First-principles data

compound  space group  system  method  remark  result
Fe2 O3 Se1 Si1  Ima2, no. 46  -  r2SCAN+rVV10  -  E_form -1.56 eV atom⁻¹
Rh2Pd3Bi4  P21/m  -  r2SCAN+rVV10  -  E_form -0.19 eV atom⁻¹
Pt2O2(SeO3)  P21/m  -  r2SCAN+rVV10  -  total magnetic moment per atom 0.00 μ_B/atom
Fe1 Ge4 La2  Amm2, no. 38  -  GGA-PBEsol  -  E_form -0.64 eV atom⁻¹
B1 Fe1 Se3  C2/m, no. 12  -  r2SCAN+rVV10  -  E(lowest non-FM order) − E(FM) -5 meV per magnetic atom
Gd1 In3 O6  C2, no. 5  -  r²SCAN  the magnetic order is undecided  total magnetic moment per atom 0.17 μ_B/atom
Al1 Be1 Ni1 O4  Pnma, no. 62  double counting: following, bands: pbesol, kelvin: 600  PBEsol+DMFT at 600 K, paramagnetic  -  DMFT band gap in the paramagnetic phase 0.0 eV; largest persistent on-site moment along one axis in the paramagnetic DMFT solution 0.99 Bohr magnetons; maximum DMFT instantaneous local moment √⟨m_z²⟩ 1.35 Bohr magnetons
Ba3ScRhBi4  C2/m  -  r²SCAN  -  E_form -0.87 eV atom⁻¹
Ca1 Hf2 O5  P2_1/c, no. 14  -  HSE06  -  computed Eg 5.38 eV
Cu3 Fe1 Ga1 O9 Rh3  P3m1, no. 156  -  r2SCAN+U  -  largest site-resolved magnetic moment 4.02 Bohr magnetons; E(lowest non-FM order) − E(FM) -14 meV per magnetic atom
Ge1 Ru3 Sc1  P2_1/m, no. 11  -  r²SCAN  -  crystal density 9.20 g/cm³; energy relative to competing phases 106 meV/atom; cohesion energy 5.76 eV atom⁻¹; DOS at EF 0.75 per eV per atom
O6 Sn1 Ti2  Pca2_1, no. 29  -  r2SCAN+rVV10  -  volume per atom 10.7 Å3/atom
Au1 O6 Sb1 Zn2  C2/m, no. 12  -  r2SCAN+rVV10  -  computed minimum vertical gap between the valence and conduction bands 2.08 eV
Au2 O5 Ti1 Zr1  P-1, no. 2  -  r2SCAN+U  -  crystal density 7.74 g/cm³; energy relative to competing phases 128 meV/atom
Ag1 Au2 Ga1  P1, no. 1  -  r²SCAN  -  total magnetic moment per atom 0.00 μ_B/atom
Bi3 Ni3 Ti2  P-31m, no. 162  -  r2SCAN+rVV10  -  volume per atom 19.3 Å3/atom
Cs1 Eu1 F7 Y1  Cm, no. 8  -  r2SCAN+rVV10  -  E_form -4.04 eV atom⁻¹
C3 Cr5 Mg2  P2_1/m, no. 11  -  r²SCAN  -  E_form 0.06 eV atom⁻¹
Al3 Au1 Sm1  I4mm, no. 107  temperature: melting, phases: both  ab initio molecular dynamics (r2SCAN, at a learned potential's melting point)  with its light atoms made heavier  mean self-diffusion coefficient D of the liquid at the calculated melting temperature from ab initio molecular dynamics 2.5 10⁻⁵ cm²/s
Cu1 Ga1 Mo1 O5  Pc, no. 7  -  r²SCAN  -  computed Eg 0.50 eV
CuZnFe4O8  F-43m  -  r2SCAN+U  -  shear modulus of elasticity 70 GPa; Young's modulus 186 GPa
As5 F3  P-3, no. 147  -  r2SCAN+rVV10  -  B0 16 GPa
Au1 Cs2 Sn1  I-4c2, no. 120  -  HSE06  -  computed minimum vertical gap between the valence and conduction bands 1.34 eV; computed band gap with SOC 1.26 eV
Mg1 O4 Sc2  Pbam, no. 55  -  r²SCAN  -  E_form -3.48 eV atom⁻¹
Ir2 Ta1  I4_1/amd, no. 141  -  r²SCAN  -  total magnetic moment per atom 0.00 μ_B/atom
Nb2 S2 Se1  C222_1, no. 20  -  r2SCAN+rVV10  -  largest site-resolved magnetic moment 1.10 Bohr magnetons; net magnetization 0.00 T; E(lowest non-FM order) − E(FM) -18 meV per magnetic atom
Al2 In1 Mn1  P4/nmm, no. 129  -  r²SCAN  the magnetic order is undecided  largest site-resolved magnetic moment 3.18 Bohr magnetons; net magnetization 0.05 T; magnitude of the spin polarization at the Fermi level 2 %; E(lowest non-FM order) − E(FM) -40 meV per magnetic atom
Sc3Zr2Co4Pd6Al5  I-4m2  -  r²SCAN  -  total magnetic moment per atom 0.00 μ_B/atom
Ga2ZrO3  P-31m  -  r²SCAN  -  E_form -2.22 eV atom⁻¹
Cr2GeTe3  P21/m  -  r2SCAN+rVV10  the magnetic order is undecided  total magnetic moment per atom 1.06 μ_B/atom
Lu2 Ru10 Sn5 Ta2 Ti1  I4/mmm, no. 139  -  r²SCAN  -  B0 209 GPa
Cu2 O5 V1  Pnnm, no. 58  -  r2SCAN+U  -  volume per atom 13.1 Å3/atom